We ran PBE0@PBE on Mo2SeTe3 (P3m1) and found that its calculated bandgap energy is 1.6 eV.

When beta-lithium metatitanate (C2/c) (under biaxial strain of +1% in the (100) plane) is calculated with PET-MAD-S 1.6 (machine-learned potential), the total energy per atom referenced to zero strain is 1.111 meV per atom and the mean biaxial stress (tension positive) is 1.952 GPa.